Calculated properties

Crystal  Space group  System  Functional  Remark  ⁷⁵As isotropic hyperfine coupling constant a_iso [MHz]  ⁷⁵As anisotropic hyperfine constant b (A∥ = a + 2b) [MHz]
zinc-blende gallium arsenide  F-43m, #216  Va_Ga, charge -2, spin 1/2, about C3v symmetry, nucleus: As with 3 Ga at 2.43 to 2.44 Å, 3.7 Å from the atom with the most spin, mean of 3 alike  DD-PBE0 on HSE06 geometries  sensitive to the k-mesh; the isotropic part lacks core polarization  59.3  10.2